At the DSH level, the V(Mn)^{0} defect in ilmenite-type NaMnCl3 (cell size N_atoms = 30) shows a calculated energy gap between occupied and unoccupied states of 3.110 eV, a total spin moment m_s of the cell of 23 μ_B and a maximum atom-resolved spin moment of 4.719 μ_B. At the GGA-PBEsol level, the Se(N) defect (site 3 of 7) in Sc4Al3N7 (R3m) (Se doping level: 14.3%) shows a calculated energy gap between occupied and unoccupied states of 0.000 eV. At the HSE level, the Pt(W) defect (next to 6 Se) in ordered W0.75Mo0.25Se0.75Te1.25 (P3m1) (1 of 9 replaced) (remark: doubtful: a hybrid seldom loses a moment, so this one has probably kept a false state from its start) shows a calculated energy gap between occupied and unoccupied states of 0.000 eV, a total spin moment m_s of the cell of 0.000 μ_B and a maximum atom-resolved spin moment of 0.000 μ_B. At the HSE level, the K(Sr) defect in Sr2ZnWO6 (I4/m) (1 of 6 replaced) shows a calculated energy gap between occupied and unoccupied states of 0.000 eV and a maximum atom-resolved spin moment of 0.101 μ_B. At the HSE level, the V(Ge)^{0} defect (site 4 of 9) in ordered Sn0.1875Ge0.8125 (Cm) (cell size N_atoms = 32) shows a calculated energy gap between occupied and unoccupied states of 0.000 eV. At the HISS level, the Rh(Ga) defect (site 2 of 2) in CaGa4O7 (C2/c) (1 of 8 replaced) shows a calculated energy gap between occupied and unoccupied states of 3.455 eV. According to HSE, the Br(F) defect in CsReF6 (R-3) (1 of 18 replaced) has a calculated energy gap between occupied and unoccupied states of 1.711 eV, a total spin moment m_s of the cell of 6 μ_B and a maximum atom-resolved spin moment of 1.727 μ_B. At the rVV10 level, the Si(As) defect in AsNbO4 (P-1) (1 of 6 replaced) shows a calculated energy gap between occupied and unoccupied states of 1.023 eV.